Calculated properties

At the r2SCAN level, In_Ba in tetragonal barium titanium oxide (space group P4mm) (remark: the perfect host is probably unstable at 0 K) shows a Bader charge of the In atom in charge state +1 of 1.94 e, a Bader charge of the In atom in charge state 0 of 1.40 e and a Bader charge of the In atom in charge state -1 of 0.84 e.

According to r2SCAN+rVV10, the band of the wag of SiH2 bonded to Si (mixed with the wag of H bonded to two Si; one mode per cell) at the reacting site after the step Si2H6(g) → Si2H5* + H* (at the two atoms of one dimer (bare Si and bare Ge)) on clean Si(001)-2×1 (2.4 nm² cell) (remark: the product may have lower forms) has a harmonic vibrational frequency of 808 cm⁻¹ and a harmonic band position after H → D exchange of 595 cm⁻¹.

At the r2SCAN with semicore states level, a Ga atom (bonded to 4 O at 1.83 to 1.86 Å) (the lower in coupling of 2 such) in amorphous InGaZnO4 (cooled at 3 K/ps) (defect-free, quenched sample 7) (remark: such values missed their lab check; a learned potential made the glass) shows a ⁷¹Ga QCC (C_Q) of -16.3 MHz.

At the binary-encounter-Bethe (BEB) theory on Hartree-Fock orbitals with an ωB97M-V threshold level, gaseous Si(allyl)F3 (name: (allyl)trifluorosilane) (remark: not checked against measurements) shows a total cross section for ionization by electron impact at 100 eV of 11.4 Å², a total cross section for ionization by electron impact at 200 eV of 9.74 Å², a total cross section for ionization by electron impact at 500 eV of 6.10 Å² and a total cross section for ionization by electron impact at 1000 eV of 3.80 Å².

According to harmonic transition-state theory on rev-vdW-DF2, the elementary step MoO2(NH)Cl2* → MoO2(NH)Cl* + Cl* on β-Mo2N(001) (Mo/N termination) (remark: this method missed its lab check on barriers; the program warned about an electronic state) has a log10 of the reverse rate constant in s⁻¹ at 300 °C, per site at unit coverages of 2.1.

According to ωB97M-V//ωB97X-D3(BJ), the gas-phase oxidative addition Ru(Me-amd)2(CO) + H2 → RuH2(Me-amd)2(CO) (Me-amd: N,N'-dimethylacetamidinate) (remark: this method missed its lab check on transition metals' reaction enthalpies; a species has a lower, rearranged form) has a ΔrH(298 K) of 13.0 kJ mol⁻¹, a Gibbs free energy of reaction at 100 °C and 1 bar of 58.8 kJ mol⁻¹, a Gibbs free energy of reaction at 200 °C and 1 bar of 71.2 kJ mol⁻¹, a Gibbs free energy of reaction at 300 °C and 1 bar of 83.7 kJ mol⁻¹ and a Gibbs free energy of reaction at 400 °C and 1 bar of 96.1 kJ mol⁻¹.

At the binary-encounter-Bethe (BEB) theory on Hartree-Fock orbitals with an ωB97M-V threshold level, gaseous AlHF (name: fluorohydridoaluminium) (remark: not checked against measurements) shows a peak total electron-impact ionisation cross-section of 4.36 Å² and an electron ionization (EI) cross-section peak energy of 69 eV.

According to LDA, polar orthorhombic (Pca21) ZrO2 with Sc on 6.25% of the cation sites and compensating vacancies on 1.56% of the O sites ((111) film at +1% biaxial strain, one quasi-random Zr30Sc2O63 cell, uniform polarization reversal with oxygen crossing the cation planes, through Pbcm) (remark: not checked against measurements) has a polarization reversal barrier of 143.3 meV per formula unit, a relative energy of the reversed state (initial state = 0, dopants not redistributed) of -1.2 meV per formula unit and a spontaneous polarisation along c, taken as half the switched charge of 67.6 μC cm⁻².

At the HSE06 on r2SCAN geometries level, a Zn atom (bonded to 4 O; 2.46 Å from the defect) at interstitial H (charge -1; as a hydroxyl; nearest metals Zn at 2.1 Å, In at 2.4 Å, Zn at 2.5 Å, Zn at 2.6 Å and Zn at 2.9 Å) in a-In–Ga–Zn–O with cation ratio In:Ga:Zn = 5:1:6 (remark: such values missed their lab check; a learned potential made the glass; the structure isn't a minimum in HSE06; it may ionize in a larger cell; metals trap two of the electrons, and in HSE06 such forms are almost never as stable as charge +1; includes a lasting rearrangement of the glass) shows a ⁶⁷Zn NMR quadrupolar coupling parameter C_Q of 15.8 MHz.

According to r2SCAN ΔSCF on r2SCAN+rVV10 geometries, a surface Ru atom (bonded to 6 Al and 4 Ru, and to N of the adsorbate; 0.2 Å above the adsorbate-free surface's top heavy atom) beside intact adsorbed HNEt2 on bare RuAl(110) (coverage 1.00 per nm²) (remark: its lab check passed, but had no case like this) has a XPS chemical shift of Ru 3d5/2 from the substrate component of 0.17 eV, a Ru 3d5/2 initial-state shift vs. the substrate line of 0.29 eV and a relaxation contribution to the Ru 3d5/2 chemical shift with respect to the substrate peak of -0.12 eV.

According to HSE06 on r2SCAN geometries, Ge (Fd-3m) with Pb on 3.12% of the Ge sites (1.4×10²¹ cm⁻³) (periodic array of neutral dopants, at the undoped r2SCAN lattice, no spin-orbit coupling, conduction band edge taken at L) (remark: not checked against measurements) has a conduction-band velocity normalised to the undoped value, after correction for supercell folding, at the energy to which one electron per dopant would fill the band of 1.01, a Bloch spectral weight of the unfolded CB where EF would lie if each dopant donated one electron of 96 %, a Pb character of the CB (at EF for 1 e⁻ per dopant) of 3.4 % and a contribution of the replaced host atom to the conduction band before doping, at the Fermi level for one electron per dopant of 3.1 %.

According to rev-vdW-DF2//r2SCAN+rVV10, the reaction HfCl3* + F* + HCl(g) → HfCl4* + HF(g) at a top Hf atom (originally bonded to 6 F) on amorphous HfF4 (1.39 nm² cell) (remark: not checked against measurements; a state may be metastable; one site of one small amorphous model) has a reaction energy for uptake of the ligand of 0.73 eV.

According to r2SCAN, an In atom (bonded to 6 O; to 5 O without the defect; 3.35 Å from the defect) at an O vacancy (charge +2; the missing O was bonded to 2 In and 1 Zn; nearest metals Zn at 2.0 Å, In at 2.3 Å, In at 2.6 Å, Ga at 3.2 Å and Zn at 3.3 Å) in a-In–Ga–Zn–O with cation ratio In:Ga:Zn = 3:1:2 (remark: not checked against measurements; a learned potential made the glass; without the cell's charged background, about 0.2 eV higher per unit of positive charge; with the core hole its sign may differ) has an initial-state ΔBE(In 1s) vs. the In mean in the defect-free film of -0.07 eV and an In 1s binding energy shift in the initial-state approximation, relative to the same atom without the defect of -0.02 eV.

According to r2SCAN+rVV10//rev-vdW-DF2, the reaction cyclo[CH(SiI)CHCHCHCH]* → cyclo[CH(Si)CHCHCHCH]* + I* on Si-terminated IrSi(011) (axes b < a < c) (remark: not checked against measurements) has an energy change of the surface reaction, each species adsorbed on its own of 0.41 eV.

At the HSE06 on r2SCAN geometries level, zinc-blende SiC (3C, F-43m) with 3.12% Ge substitution on the C sublattice (1.5×10²¹ dopants/cm³) (periodic neutral impurities, r2SCAN lattice of the undoped host, spin-orbit coupling neglected) (remark: not checked against measurements) shows a doping-induced shift of the lowest level of the split conduction band edge of -0.207 eV, a fraction of conduction-band-edge spectral weight in the lowest of the split levels of 32 %, an energy shift on doping of the second-lowest component of the split conduction band minimum of 0.060 eV and a spectral weight of the first excited sublevel of the split conduction band minimum (CBM) of 66 %.

At the r2SCAN on HSE06 geometries level, As_Hf in monoclinic hafnium dioxide (space group P21/c) (charge 0, spin 1/2, about C1 symmetry, nucleus: O with 1 As at 1.81 Å and 2 Hf at 2.12 to 2.14 Å, 1.81 Å from the atom with the most spin) (remark: this charge is never the stable one; in a test radical the isotropic part was over 25% off the all-electron value) shows a ¹⁷O Fermi contact term of -8.21 MHz and an anisotropic ¹⁷O hyperfine coupling constant b (A∥ = a + 2b) of -9.07 MHz.